Relaxed structures from a DFT study of B on Si's site at the Si core of the Frank partial of vacancy type in SiC (P63mc)

They can include metastable forms and reference structures, such as a clean host or a free molecule. Learned potentials proposed many of the starting structures, and made any amorphous part.

The defect in the perfect supercell (BC384Si383, net moment 1 μB), relaxed in r2SCAN:
768
Lattice="15.992 -20.1532 0 15.992 20.1532 0 0 0 12.3107" pbc="T T T"
C 15.996 -18.284 0.006
Si 17.767 -17.645 0.004
C 17.769 -15.745 0.001
Si 15.993 -15.121 0.001
C 10.662 -13.228 0
C 15.992 -13.23 0
C 21.322 -13.229 0.001
Si 14.216 -12.599 0
Si 19.545 -12.599 0
C 8.884 -10.702 0.001
C 14.215 -10.703 0
C 19.546 -10.703 0
Si 10.661 -10.079 0.001
Si 15.992 -10.079 0
Si 21.323 -10.079 0
C 10.659 -8.189 0.001
C 15.992 -8.19 0
C 21.324 -8.189 0
Si 7.103 -7.556 0.002
Si 12.436 -7.559 0.001
Si 17.769 -7.559 0
Si 23.101 -7.558 0
C 7.1 -5.661 0.002
C 12.435 -5.664 0.001
C 17.769 -5.664 0
C 23.102 -5.663 -0.001
Si 5.317 -5.034 0.004
Si 10.656 -5.039 0.001
Si 15.991 -5.04 0
Si 21.325 -5.04 -0.001
Si 26.66 -5.039 -0.001
C 10.656 -3.151 0.001
C 15.991 -3.151 0
C 21.325 -3.151 -0.001
C 26.66 -3.151 0
C 5.308 -3.148 0.008
Si 3.504 -2.52 0.023
Si 8.876 -2.519 0.002
Si 14.213 -2.52 0
Si 19.548 -2.52 0
Si 24.883 -2.52 -0.001
C 3.547 -0.627 0
C 8.881 -0.625 0.002
C 14.214 -0.625 0.001
C 19.547 -0.626 0
C 24.88 -0.626 -0.001
C 30.209 -0.627 0.001
Si 5.32 -0.005 0.004
Si 10.658 -0.002 0.001
Si 15.992 -0.001 0
Si 21.325 -0.001 0
Si 26.66 -0.002 0
C 5.327 1.885 0.001
C 10.659 1.887 0.001
C 15.992 1.887 0
C 21.324 1.887 0
C 26.656 1.887 -0.001
Si 7.103 2.517 0.002
Si 12.437 2.519 0.001
Si 17.769 2.519 0
Si 23.101 2.518 0
Si 28.434 2.516 0
C 7.106 4.412 0.001
C 12.438 4.413 0
C 17.769 4.413 0
C 23.1 4.413 0
C 28.431 4.412 0
Si 5.328 5.034 0.001
Si 10.661 5.037 0
Si 15.992 5.038 0
Si 21.323 5.037 0
Si 26.655 5.036 -0.001
C 10.662 6.926 0
C 15.992 6.926 0
C 21.323 6.926 0
Si 8.885 7.557 0
Si 14.216 7.559 0
Si 19.545 7.558 0
Si 24.877 7.557 0
C 8.886 9.452 0
C 14.216 9.453 0
C 19.545 9.452 0.001
Si 10.663 10.077 0
Si 15.993 10.079 0.001
Si 21.32 10.078 0.002
C 10.664 11.965 0
C 15.993 11.965 0.001
C 21.319 11.967 0.002
Si 12.442 12.599 0
Si 17.768 12.604 0.003
C 12.442 14.491 0
C 17.769 14.491 0.002
Si 16.006 15.159 0.021
Si 14.259 17.634 0.02
Si 16.01 20.115 0.026
C 16.054 17.044 0.1
Si 15.11 -17.645 1.539
C 15.105 -15.746 1.539
Si 13.329 -15.12 1.538
Si 18.656 -15.121 1.539
C 13.327 -13.23 1.539
C 18.657 -13.23 1.539
Si 11.551 -12.598 1.539
Si 16.881 -12.599 1.539
C 11.55 -10.702 1.539
C 16.881 -10.703 1.539
C 22.212 -10.702 1.539
Si 7.994 -10.077 1.539
Si 13.326 -10.079 1.539
Si 18.658 -10.079 1.539
C 7.993 -8.188 1.539
C 13.326 -8.19 1.539
C 18.658 -8.19 1.539
C 23.99 -8.189 1.538
Si 9.77 -7.558 1.54
Si 15.103 -7.559 1.539
Si 20.435 -7.559 1.539
Si 25.768 -7.557 1.538
C 9.768 -5.663 1.539
C 15.102 -5.664 1.539
C 20.435 -5.664 1.538
C 25.768 -5.663 1.538
Si 7.988 -5.038 1.539
Si 13.324 -5.04 1.539
Si 18.658 -5.04 1.538
Si 23.992 -5.04 1.538
C 13.324 -3.151 1.539
C 18.658 -3.151 1.539
C 23.992 -3.151 1.538
C 29.326 -3.153 1.538
C 2.555 -3.113 1.542
C 7.987 -3.15 1.54
Si 6.202 -2.52 1.54
Si 11.546 -2.52 1.539
Si 16.881 -2.52 1.539
Si 22.215 -2.52 1.538
Si 27.554 -2.52 1.536
C 0.885 -0.746 1.536
C 6.214 -0.626 1.54
C 11.548 -0.625 1.54
C 16.881 -0.626 1.539
C 22.214 -0.626 1.538
C 27.546 -0.626 1.538
Si 2.633 -0.04 1.542
Si 7.99 -0.002 1.541
Si 13.325 -0.001 1.54
Si 18.658 -0.001 1.539
Si 23.992 -0.001 1.538
Si 29.328 -0.003 1.538
C 2.656 1.867 1.539
C 7.993 1.886 1.54
C 13.326 1.887 1.539
C 18.658 1.887 1.539
C 23.99 1.887 1.538
C 29.32 1.886 1.538
Si 4.433 2.507 1.54
Si 9.77 2.518 1.54
Si 15.103 2.519 1.539
Si 20.435 2.518 1.539
Si 25.768 2.518 1.538
C 4.439 4.407 1.539
C 9.772 4.413 1.539
C 15.103 4.413 1.539
C 20.434 4.413 1.539
C 25.766 4.413 1.538
Si 7.994 5.036 1.539
Si 13.326 5.038 1.539
Si 18.657 5.037 1.539
Si 23.989 5.037 1.538
C 7.996 6.925 1.539
C 13.327 6.926 1.539
C 18.657 6.926 1.539
C 23.988 6.926 1.539
Si 6.219 7.556 1.539
Si 11.55 7.558 1.539
Si 16.88 7.558 1.539
Si 22.211 7.558 1.539
C 11.551 9.452 1.539
C 16.88 9.452 1.539
C 22.21 9.452 1.539
Si 7.997 10.075 1.539
Si 13.329 10.079 1.539
Si 18.656 10.079 1.539
C 13.329 11.966 1.538
C 18.655 11.964 1.539
Si 15.108 12.604 1.539
Si 20.425 12.606 1.54
C 15.107 14.492 1.539
C 20.418 14.502 1.54
Si 13.335 15.117 1.537
Si 18.629 15.158 1.539
B 16.867 17.642 1.529
C 16.053 17.041 2.983
C 15.997 -18.286 3.071
Si 17.768 -17.645 3.076
C 17.769 -15.745 3.078
Si 15.993 -15.121 3.076
C 10.662 -13.228 3.078
C 15.993 -13.23 3.078
C 21.322 -13.229 3.077
Si 14.216 -12.599 3.077
Si 19.545 -12.598 3.077
C 8.884 -10.702 3.078
C 14.215 -10.703 3.078
C 19.546 -10.703 3.078
Si 10.661 -10.079 3.078
Si 15.992 -10.079 3.078
Si 21.323 -10.079 3.078
C 10.66 -8.189 3.078
C 15.992 -8.19 3.078
C 21.324 -8.189 3.077
Si 7.103 -7.556 3.078
Si 12.436 -7.559 3.078
Si 17.769 -7.559 3.078
Si 23.101 -7.558 3.077
C 7.1 -5.662 3.078
C 12.435 -5.664 3.078
C 17.769 -5.664 3.078
C 23.102 -5.663 3.077
Si 5.318 -5.033 3.075
Si 10.657 -5.039 3.078
Si 15.991 -5.04 3.078
Si 21.325 -5.04 3.077
Si 26.66 -5.039 3.076
C 10.656 -3.151 3.078
C 15.991 -3.151 3.078
C 21.325 -3.151 3.077
C 26.66 -3.151 3.075
C 5.309 -3.148 3.073
Si 3.506 -2.521 3.054
Si 8.877 -2.519 3.078
Si 14.213 -2.52 3.078
Si 19.548 -2.52 3.077
Si 24.883 -2.52 3.076
C 3.548 -0.627 3.08
C 8.881 -0.625 3.079
C 14.214 -0.625 3.078
C 19.547 -0.626 3.078
C 24.881 -0.626 3.077
C 30.21 -0.628 3.073
Si 5.32 -0.005 3.079
Si 10.658 -0.002 3.079
Si 15.992 -0.002 3.078
Si 21.325 -0.001 3.077
Si 26.66 -0.002 3.077
C 5.327 1.885 3.079
C 10.659 1.887 3.078
C 15.992 1.887 3.078
C 21.324 1.887 3.077
C 26.656 1.887 3.077
Si 7.103 2.517 3.078
Si 12.437 2.519 3.078
Si 17.769 2.519 3.078
Si 23.101 2.518 3.077
Si 28.434 2.516 3.076
C 7.106 4.412 3.078
C 12.438 4.413 3.078
C 17.769 4.413 3.078
C 23.1 4.413 3.077
C 28.431 4.412 3.077
Si 5.328 5.034 3.077
Si 10.661 5.037 3.078
Si 15.992 5.038 3.078
Si 21.323 5.037 3.077
Si 26.655 5.036 3.077
C 10.662 6.926 3.078
C 15.992 6.926 3.078
C 21.323 6.926 3.078
Si 8.885 7.557 3.078
Si 14.216 7.558 3.078
Si 19.545 7.558 3.078
Si 24.877 7.557 3.078
C 8.886 9.452 3.078
C 14.216 9.452 3.078
C 19.545 9.452 3.078
Si 10.663 10.077 3.078
Si 15.993 10.079 3.078
Si 21.32 10.078 3.077
C 10.664 11.965 3.077
C 15.994 11.965 3.076
C 21.319 11.967 3.076
Si 12.442 12.598 3.077
Si 17.768 12.603 3.077
C 12.442 14.491 3.076
C 17.769 14.491 3.078
Si 16.006 15.159 3.055
Si 14.26 17.633 3.05
Si 16.012 20.113 3.053
Si 15.11 -17.646 4.611
C 15.106 -15.747 4.614
Si 13.329 -15.12 4.615
Si 18.656 -15.12 4.616
C 13.328 -13.23 4.616
C 18.657 -13.229 4.616
Si 11.551 -12.598 4.616
Si 16.881 -12.599 4.616
C 11.55 -10.703 4.617
C 16.881 -10.703 4.617
C 22.212 -10.702 4.616
Si 7.995 -10.077 4.617
Si 13.326 -10.079 4.617
Si 18.658 -10.079 4.617
C 7.994 -8.189 4.616
C 13.326 -8.19 4.617
C 18.658 -8.19 4.616
C 23.99 -8.189 4.616
Si 9.77 -7.558 4.617
Si 15.103 -7.559 4.617
Si 20.435 -7.559 4.616
Si 25.768 -7.557 4.616
C 9.768 -5.663 4.617
C 15.102 -5.664 4.617
C 20.435 -5.664 4.616
C 25.768 -5.663 4.615
Si 7.989 -5.038 4.616
Si 13.324 -5.04 4.617
Si 18.658 -5.04 4.616
Si 23.992 -5.04 4.615
C 2.665 -3.152 4.618
C 7.986 -3.15 4.615
C 13.324 -3.151 4.617
C 18.658 -3.151 4.617
C 23.993 -3.151 4.615
C 29.34 -3.148 4.603
Si 6.203 -2.519 4.612
Si 11.546 -2.52 4.617
Si 16.881 -2.52 4.617
Si 22.215 -2.52 4.615
Si 27.558 -2.519 4.608
C 0.891 -0.627 4.616
C 6.214 -0.625 4.617
C 11.547 -0.625 4.617
C 16.881 -0.626 4.617
C 22.214 -0.626 4.616
C 27.548 -0.626 4.614
Si 2.663 -0.004 4.616
Si 7.99 -0.002 4.617
Si 13.325 -0.001 4.617
Si 18.658 -0.001 4.617
Si 23.992 -0.001 4.616
Si 29.329 -0.005 4.612
C 2.665 1.886 4.618
C 7.994 1.887 4.617
C 13.326 1.887 4.617
C 18.658 1.887 4.617
C 23.99 1.887 4.616
C 29.322 1.884 4.614
Si 4.44 2.517 4.617
Si 9.771 2.518 4.617
Si 15.103 2.519 4.617
Si 20.435 2.518 4.616
Si 25.768 2.518 4.616
C 4.442 4.412 4.617
C 9.772 4.413 4.617
C 15.103 4.413 4.617
C 20.434 4.413 4.616
C 25.766 4.413 4.616
Si 7.995 5.037 4.616
Si 13.326 5.038 4.617
Si 18.657 5.037 4.616
Si 23.989 5.037 4.616
C 7.996 6.926 4.617
C 13.327 6.926 4.617
C 18.657 6.926 4.617
C 23.988 6.926 4.616
Si 6.219 7.556 4.616
Si 11.551 7.558 4.616
Si 16.88 7.558 4.617
Si 22.211 7.557 4.616
C 11.552 9.453 4.616
C 16.88 9.452 4.617
C 22.21 9.452 4.616
Si 7.997 10.075 4.616
Si 13.33 10.079 4.616
Si 18.657 10.078 4.617
C 13.331 11.968 4.615
C 18.656 11.965 4.616
Si 15.11 12.608 4.611
Si 20.432 12.598 4.617
C 15.114 14.504 4.605
C 20.432 14.49 4.618
Si 13.338 15.12 4.61
Si 18.653 15.118 4.613
Si 16.88 17.633 4.57
Si 15.995 15.121 6.149
C 15.999 17.006 6.142
Si 14.225 17.633 6.148
C 15.994 -18.269 6.154
Si 17.77 -17.637 6.155
C 17.77 -15.741 6.156
Si 15.993 -15.12 6.154
C 10.662 -13.228 6.155
C 15.992 -13.23 6.155
C 21.323 -13.228 6.155
Si 14.216 -12.598 6.155
Si 19.546 -12.598 6.155
C 8.884 -10.702 6.155
C 14.215 -10.703 6.155
C 19.546 -10.702 6.155
Si 10.661 -10.079 6.156
Si 15.992 -10.079 6.155
Si 21.324 -10.079 6.155
C 10.659 -8.189 6.155
C 15.992 -8.19 6.155
C 21.324 -8.189 6.155
Si 7.105 -7.558 6.156
Si 12.436 -7.559 6.156
Si 17.769 -7.559 6.155
Si 23.102 -7.558 6.155
C 7.104 -5.663 6.156
C 12.435 -5.664 6.155
C 17.768 -5.664 6.155
C 23.102 -5.663 6.155
Si 5.326 -5.038 6.155
Si 10.657 -5.04 6.155
Si 15.991 -5.04 6.155
Si 21.325 -5.04 6.155
Si 26.661 -5.038 6.152
C 5.326 -3.151 6.156
C 10.656 -3.151 6.155
C 15.991 -3.151 6.156
C 21.326 -3.151 6.155
C 26.664 -3.15 6.151
Si 3.546 -2.52 6.152
Si 8.877 -2.52 6.155
Si 14.213 -2.52 6.156
Si 19.548 -2.52 6.155
Si 24.885 -2.52 6.152
C 3.552 -0.625 6.157
C 8.881 -0.625 6.156
C 14.214 -0.625 6.156
C 19.548 -0.626 6.155
C 24.881 -0.626 6.154
C 30.211 -0.626 6.154
Si 0.006 -0.006 6.151
Si 5.327 -0.002 6.156
Si 10.658 -0.002 6.156
Si 15.992 -0.002 6.156
Si 21.326 -0.001 6.155
Si 26.66 -0.002 6.154
C 5.33 1.887 6.156
C 10.659 1.887 6.156
C 15.992 1.887 6.155
C 21.324 1.887 6.155
C 26.657 1.886 6.154
Si 7.105 2.518 6.156
Si 12.437 2.519 6.156
Si 17.769 2.519 6.155
Si 23.102 2.518 6.155
Si 28.435 2.516 6.154
C 7.107 4.413 6.156
C 12.438 4.413 6.155
C 17.769 4.413 6.155
C 23.1 4.413 6.155
C 28.432 4.412 6.155
Si 5.33 5.036 6.155
Si 10.661 5.038 6.155
Si 15.992 5.038 6.155
Si 21.323 5.037 6.155
Si 26.655 5.036 6.154
C 10.662 6.926 6.155
C 15.992 6.926 6.155
C 21.323 6.926 6.155
Si 8.885 7.557 6.155
Si 14.216 7.559 6.155
Si 19.546 7.558 6.155
Si 24.877 7.557 6.155
C 8.886 9.452 6.155
C 14.216 9.453 6.155
C 19.545 9.452 6.155
Si 10.664 10.077 6.155
Si 15.992 10.08 6.155
Si 21.322 10.076 6.156
C 10.665 11.966 6.154
C 15.992 11.968 6.154
C 21.321 11.964 6.156
Si 12.444 12.599 6.154
Si 17.77 12.598 6.155
C 12.445 14.493 6.152
C 17.77 14.49 6.156
Si 15.107 -17.638 7.694
C 15.105 -15.742 7.694
Si 13.328 -15.118 7.694
Si 18.657 -15.118 7.694
C 13.327 -13.229 7.694
C 18.658 -13.228 7.694
Si 11.55 -12.597 7.694
Si 16.88 -12.599 7.694
C 11.549 -10.702 7.694
C 16.88 -10.703 7.694
C 22.212 -10.702 7.694
Si 7.995 -10.078 7.695
Si 13.326 -10.079 7.695
Si 18.658 -10.079 7.694
C 7.994 -8.189 7.695
C 13.325 -8.19 7.694
C 18.658 -8.19 7.694
C 23.991 -8.189 7.694
Si 9.771 -7.558 7.695
Si 15.102 -7.559 7.694
Si 20.435 -7.559 7.694
Si 25.769 -7.557 7.694
C 9.77 -5.664 7.695
C 15.102 -5.664 7.694
C 20.435 -5.664 7.694
C 25.771 -5.662 7.693
Si 7.991 -5.039 7.695
Si 13.324 -5.04 7.694
Si 18.658 -5.04 7.694
Si 23.993 -5.039 7.693
C 2.665 -3.151 7.695
C 7.991 -3.151 7.695
C 13.323 -3.151 7.695
C 18.658 -3.151 7.694
C 23.995 -3.151 7.693
C 29.327 -3.149 7.693
Si 6.212 -2.52 7.695
Si 11.545 -2.52 7.695
Si 16.881 -2.52 7.694
Si 22.216 -2.52 7.693
Si 27.551 -2.519 7.692
C 0.889 -0.626 7.694
C 6.216 -0.625 7.696
C 11.547 -0.625 7.695
C 16.881 -0.626 7.694
C 22.215 -0.626 7.694
C 27.546 -0.625 7.693
Si 2.664 -0.003 7.696
Si 7.992 -0.001 7.696
Si 13.325 -0.002 7.695
Si 18.659 -0.001 7.694
Si 23.993 -0.002 7.694
Si 29.326 -0.003 7.694
C 2.665 1.887 7.695
C 7.994 1.887 7.695
C 13.325 1.887 7.695
C 18.658 1.887 7.694
C 23.991 1.887 7.693
C 29.321 1.886 7.693
Si 4.441 2.518 7.695
Si 9.771 2.519 7.695
Si 15.103 2.519 7.695
Si 20.435 2.519 7.694
Si 25.769 2.517 7.694
C 4.442 4.413 7.695
C 9.772 4.413 7.695
C 15.103 4.413 7.694
C 20.434 4.413 7.694
C 25.766 4.412 7.694
Si 7.995 5.037 7.694
Si 13.326 5.038 7.694
Si 18.657 5.038 7.694
Si 23.989 5.037 7.694
C 7.996 6.926 7.694
C 13.327 6.927 7.694
C 18.657 6.926 7.694
C 23.988 6.925 7.694
Si 6.219 7.557 7.694
Si 11.55 7.558 7.694
Si 16.88 7.559 7.694
Si 22.211 7.557 7.694
C 11.551 9.453 7.694
C 16.88 9.454 7.694
C 22.21 9.451 7.695
Si 7.998 10.076 7.694
Si 13.329 10.079 7.694
Si 18.657 10.077 7.695
C 13.329 11.967 7.694
C 18.657 11.964 7.695
Si 15.107 12.601 7.695
Si 20.433 12.596 7.695
C 15.109 14.494 7.694
C 20.433 14.489 7.695
Si 13.333 15.117 7.693
Si 18.655 15.115 7.694
Si 16.88 17.634 7.693
C 15.994 -18.268 9.233
Si 17.769 -17.637 9.235
C 17.769 -15.741 9.233
Si 15.992 -15.12 9.234
C 10.662 -13.228 9.233
C 15.992 -13.23 9.233
C 21.323 -13.228 9.233
Si 14.216 -12.598 9.233
Si 19.546 -12.598 9.233
C 8.884 -10.702 9.234
C 14.215 -10.703 9.233
C 19.546 -10.702 9.233
Si 10.66 -10.078 9.234
Si 15.992 -10.079 9.233
Si 21.324 -10.079 9.233
C 10.659 -8.189 9.234
C 15.992 -8.19 9.233
C 21.324 -8.189 9.233
Si 7.105 -7.558 9.234
Si 12.436 -7.559 9.234
Si 17.769 -7.559 9.233
Si 23.102 -7.558 9.233
C 7.104 -5.663 9.234
C 12.435 -5.664 9.234
C 17.768 -5.664 9.233
C 23.102 -5.663 9.232
Si 5.325 -5.039 9.234
Si 10.657 -5.04 9.234
Si 15.991 -5.04 9.233
Si 21.325 -5.04 9.232
Si 26.661 -5.038 9.233
C 5.325 -3.151 9.235
C 10.656 -3.151 9.235
C 15.991 -3.151 9.233
C 21.326 -3.151 9.232
C 26.664 -3.15 9.235
Si 3.545 -2.52 9.237
Si 8.876 -2.52 9.235
Si 14.213 -2.52 9.233
Si 19.548 -2.52 9.232
Si 24.885 -2.52 9.233
C 3.551 -0.625 9.234
C 8.881 -0.625 9.235
C 14.214 -0.625 9.233
C 19.548 -0.626 9.233
C 24.881 -0.626 9.232
C 30.21 -0.626 9.233
Si 0.005 -0.005 9.238
Si 5.326 -0.002 9.236
Si 10.658 -0.002 9.235
Si 15.992 -0.002 9.233
Si 21.326 -0.001 9.233
Si 26.66 -0.002 9.233
C 5.329 1.887 9.234
C 10.659 1.887 9.234
C 15.992 1.887 9.233
C 21.324 1.887 9.232
C 26.657 1.887 9.232
Si 7.105 2.518 9.234
Si 12.437 2.519 9.234
Si 17.769 2.519 9.233
Si 23.102 2.518 9.233
Si 28.435 2.516 9.234
C 7.107 4.413 9.233
C 12.438 4.413 9.233
C 17.769 4.413 9.233
C 23.1 4.413 9.232
C 28.432 4.412 9.233
Si 5.329 5.036 9.233
Si 10.661 5.038 9.233
Si 15.992 5.038 9.233
Si 21.323 5.037 9.233
Si 26.655 5.036 9.233
C 10.662 6.926 9.233
C 15.992 6.926 9.233
C 21.323 6.926 9.233
Si 8.885 7.557 9.233
Si 14.216 7.559 9.233
Si 19.545 7.558 9.233
Si 24.877 7.557 9.233
C 8.886 9.452 9.233
C 14.216 9.453 9.233
C 19.545 9.452 9.234
Si 10.664 10.077 9.233
Si 15.992 10.08 9.234
Si 21.322 10.076 9.234
C 10.665 11.966 9.233
C 15.992 11.969 9.235
C 21.321 11.964 9.234
Si 12.443 12.599 9.234
Si 17.769 12.599 9.234
C 12.445 14.493 9.234
C 17.77 14.491 9.233
Si 15.995 15.121 9.238
C 15.998 17.006 9.246
Si 14.224 17.633 9.237
Si 15.109 -17.646 10.778
C 15.106 -15.746 10.774
Si 13.329 -15.12 10.772
Si 18.656 -15.12 10.773
C 13.328 -13.23 10.772
C 18.657 -13.229 10.772
Si 11.551 -12.598 10.772
Si 16.88 -12.599 10.772
C 11.549 -10.702 10.772
C 16.881 -10.703 10.772
C 22.212 -10.702 10.772
Si 7.994 -10.077 10.773
Si 13.326 -10.079 10.772
Si 18.658 -10.079 10.772
C 7.993 -8.189 10.773
C 13.326 -8.19 10.772
C 18.658 -8.19 10.772
C 23.99 -8.189 10.771
Si 9.77 -7.558 10.773
Si 15.103 -7.559 10.772
Si 20.435 -7.559 10.772
Si 25.768 -7.557 10.772
C 9.768 -5.663 10.773
C 15.102 -5.664 10.772
C 20.435 -5.664 10.771
C 25.769 -5.663 10.771
Si 7.988 -5.038 10.774
Si 13.324 -5.04 10.772
Si 18.658 -5.04 10.771
Si 23.992 -5.04 10.771
C 2.663 -3.152 10.773
C 7.986 -3.15 10.776
C 13.324 -3.151 10.773
C 18.658 -3.151 10.771
C 23.993 -3.151 10.771
C 29.339 -3.148 10.783
Si 6.202 -2.519 10.778
Si 11.546 -2.52 10.773
Si 16.881 -2.52 10.772
Si 22.215 -2.52 10.771
Si 27.558 -2.519 10.776
C 0.89 -0.627 10.771
C 6.214 -0.626 10.774
C 11.548 -0.625 10.773
C 16.881 -0.626 10.772
C 22.214 -0.626 10.771
C 27.547 -0.626 10.772
Si 2.662 -0.004 10.777
Si 7.99 -0.002 10.775
Si 13.325 -0.001 10.773
Si 18.659 -0.001 10.772
Si 23.992 -0.001 10.771
Si 29.328 -0.004 10.776
C 2.665 1.886 10.772
C 7.993 1.887 10.773
C 13.325 1.887 10.772
C 18.658 1.887 10.772
C 23.99 1.887 10.771
C 29.321 1.885 10.772
Si 4.439 2.517 10.773
Si 9.77 2.518 10.773
Si 15.103 2.519 10.772
Si 20.435 2.518 10.772
Si 25.768 2.518 10.771
C 4.442 4.412 10.772
C 9.772 4.413 10.772
C 15.103 4.413 10.772
C 20.434 4.413 10.772
C 25.766 4.413 10.771
Si 7.995 5.037 10.772
Si 13.326 5.038 10.772
Si 18.657 5.038 10.772
Si 23.989 5.037 10.771
C 7.996 6.926 10.772
C 13.327 6.926 10.772
C 18.657 6.926 10.772
C 23.988 6.926 10.772
Si 6.219 7.556 10.772
Si 11.551 7.558 10.772
Si 16.88 7.559 10.772
Si 22.211 7.558 10.772
C 11.552 9.453 10.772
C 16.88 9.453 10.772
C 22.21 9.452 10.773
Si 7.997 10.075 10.772
Si 13.33 10.08 10.772
Si 18.657 10.078 10.773
C 13.331 11.968 10.772
C 18.656 11.965 10.773
Si 15.11 12.608 10.778
Si 20.432 12.598 10.773
C 15.114 14.505 10.783
C 20.431 14.49 10.772
Si 13.338 15.12 10.775
Si 18.652 15.117 10.776
Si 16.878 17.634 10.815
